First-principles data

compound	symmetry	method	result
Co3Al2Fe	P-3m1	DFT-PBE	direction-averaged resistivity scaling figure of merit (ρ_0λ) 17.93 10⁻¹⁶ Ω m²; product of resistivity and electron mean free path in the ab plane 15.78 10⁻¹⁶ Ω m²; ρλ along the c-axis 24.64 10⁻¹⁶ Ω m²
rhombohedral Co₅Os	R32	DFT-PBEsol	direction-averaged resistivity scaling figure of merit (ρ_0λ) 7.225 10⁻¹⁶ Ω m²; product of resistivity and electron mean free path in the ab plane 8.370 10⁻¹⁶ Ω m²; ρλ along the c-axis 5.673 10⁻¹⁶ Ω m²
L10 NiPt	P4/mmm	DFT-PBEsol	direction-averaged resistivity scaling figure of merit (ρ_0λ) 4.772 10⁻¹⁶ Ω m²; product of resistivity and electron mean free path in the ab plane 4.756 10⁻¹⁶ Ω m²; ρλ along the c-axis 4.805 10⁻¹⁶ Ω m²
trigonal CoRh₂Al₃	P3̄m1	DFT-PBE	direction-averaged resistivity scaling figure of merit (ρ_0λ) 17.16 10⁻¹⁶ Ω m²; product of resistivity and electron mean free path in the ab plane 17.12 10⁻¹⁶ Ω m²; ρλ along the c-axis 17.23 10⁻¹⁶ Ω m²; ΔH_mix relative to CoAl (Pm3̄m) and RhAl (Pm3̄m) 20.68 meV/atom; VRH Poisson's ratio 0.274; longitudinal sound speed in the polycrystalline material 6.621 km s⁻¹